When the (100) Au₂InSn surface (space group Pmn2₁) (slab thickness = 4.0 Å) is calculated with r2SCAN meta-GGA (remark: doubtful), the density of states within about 0.2 eV of the Fermi level is 0.337 states/eV per atom.